YPdBC, (100) film, about 9 Å thick (on the ordered crystal's own axes), with Rh for the outermost Pd by PBEsol -> density of states within about 0.2 eV of the Fermi level 0.317 states/eV per atom
Ti2WCu4Al (No. 11) by r²SCAN -> volume 14 Å³ per atom
ThSb, film with its surfaces parallel to the (110) planes, about 11 Å thick, with Gd for the outermost Th by HISS -> net magnetic moment 2.0 μB per atom
Pb2SSe (No. 6), neutral Pb monovacancy (site 1 of 6), 24-atom cell, from the pure elements by r²SCAN (remark: doubtful) -> formation energy 2.5 eV
MnTeMoO6, substitutional Cl on the O site (3-fold site) in a sheet, 1 in 24 by PBEsol (remark: not the ground state; doubtful: the cells may differ in a second way, such as a distortion that only some of them made, so their differences needn't come from the stated change) -> mean distance from the doped site to its 3 nearest neighbours 2.475 Å
CaInVF6 (No. 149) by PBEsol -> largest spin moment on one atom 1.606 μB
omega-phase Ti, substitutional Li (14-fold site), 2.78% Li by r²SCAN -> lattice constant a 4.551 Å, lattice constant c 2.830 Å, mean distance from the doped site to its 14 nearest neighbours 2.972 Å, change in volume per atom -0.538 %
BaPt3 (No. 12), substitutional Ca on the Ba site (20-fold site), 1 in 9 by PBEsol -> density of states within about 0.4 eV of the Fermi level 0.573 states/eV per atom
RuIrCo3, film with its surfaces parallel to the (010) planes, about 7 Å thick (on the ordered crystal's own axes) by r²SCAN -> density of states within about 0.2 eV of the Fermi level 0.995 states/eV per atom, spin polarisation near the Fermi level -15.21 %, largest spin moment on one atom 2.123 μB
PtTeSe4, substitutional Li on the Pt site in a sheet, 25% Li by r2SCAN+SOC (remark: doubtful) -> work function 5.5 eV
In2Ga2SSe3 (No. 156) by rVV10 -> calculated gap between filled and empty levels 0.173 eV
Pt6Pd2Cu (No. 187) by SevenNet-0 (machine-learned potential) -> formation energy 0.0 eV per atom
SrMnF5 (No. 15) by WC (remark: not the ground state) -> largest spin moment on one atom 3.641 μB
CaSn2Bi2 (No. 166), (10-11) surface, 7.7 Å film by r²SCAN (remark: doubtful) -> density of states within about 0.2 eV of the Fermi level 0.434 states/eV per atom
Hf3TaSiC (No. 39) by PET-MAD-S 1.6 (machine-learned potential) -> shear modulus (Hill average) 104.4 GPa, Young's modulus (Hill average) 257.3 GPa, highest zone-centre vibration of the computed cell 448.9 cm⁻¹, Poisson's ratio (Hill average) 0.233, longitudinal speed of sound in a polycrystal 4.782 km/s, transverse speed of sound in a polycrystal 2.823 km/s
CoPt3 (No. 139), (100) surface, 7.6 Å film by HSE06 (remark: doubtful: it includes the strain energy of another functional's geometry) -> surface energy 1.8 J/m²